Calculated properties

| Formula | System | Functional | Average length of the bonds undergoing the stretching vibration [Å] |
|---|---|---|---|
| hydroxylated (101) face of α-cristobalite SiO2 with 4.9 OH nm⁻² present as single silanols | band of the C-C stretch of CH bonded to two C and Ru (mixed with the bend of CH bonded to two C and Ru; the lower in wavenumber of 2 such; 2 modes per cell) at the reacting site before the step O-Ru(EtCp)* + N2H4 → O-Ru(NHNH2)* + EtCpH (earlier: Ru(EtCp)(dmpd) binds at O-H and loses dmpd as Hdmpd; dmpd = 2,4-dimethylpentadienyl), 1.6 nm² surface cell | rev-vdW-DF2 | 1.440 |